* Sn<sub>2</sub>F<sub>3</sub>Cl (space group P2<sub>1</sub>3), Se at the Cl position (Se<sub>Cl</sub>), 1 in every 4 substituted: r2SCAN meta-GGA computed largest eigenvalue gap in the neighborhood of the Fermi level 2.939 eV, computed energy gap between occupied and unoccupied states 0.000 eV
* CaAl3Ge (space group P1): MS-B86bl density of states within about 0.4 eV of the Fermi energy 0.393 states/eV per atom
* Sn<sub>2</sub>CuPdLa (space group Cmme), Co at the Pd position (Co<sub>Pd</sub>), 1 in every 6 substituted: r2SCAN meta-GGA density of states within about 0.4 eV of the Fermi energy 0.441 states/eV per atom
* AlNiP, (110)-oriented film, ~12 Å thick, indexed on the ordered crystal's axes, outermost Al replaced by In: HSE06 hybrid DFT work function 4.2 eV
* SmOs2 (space group P63/mmc): PET-OMat-S (machine-learned potential) V/N 19 A^3/atom
* C54-TiSi<sub>2</sub>, Mg at the Ti position (Mg<sub>Ti</sub>), 6.25% Mg doping: r2SCAN meta-GGA density of states within about 0.4 eV of the Fermi energy 0.330 states/eV per atom
* Ba2Sc2Sb2P (space group I4/mmm): HSE06 hybrid DFT (remark: doubtful: it includes the strain energy of another functional's geometry) formation enthalpy -1.3 eV/atom
* Sn<sub>2</sub>Lu (space group Cmcm), (001) slab, 8.5 Å thick: DFT (PBEsol) surface energy per unit area 1.0 J m-2